amorphous InGaZnO4 of low density (4.75 g/cm³), O atom (bonded to 2 Ga and 1 Zn; 3.04 Å from the defect) at an O vacancy (charge 0; the missing O was bonded to 2 In and 1 Ga; nearest metals In at 1.5 Å, Ga at 1.9 Å, Zn at 3.0 Å, In at 3.1 Å and Ga at 3.4 Å) by r²SCAN (remark: such values missed their lab check; a learned potential made the glass; includes a lasting rearrangement of the glass; the sign means little, as η is near 1) → ¹⁷O QCC (C_Q) 5.39 MHz, asymmetry parameter η of the electric field gradient tensor 0.99